Simulation summary

ZrSSe on PdSe2 by r²SCAN+rVV10 → E_bind 14.4 meV/Å², d_interlayer 3.28 Å, interface dipole energy 0.126 eV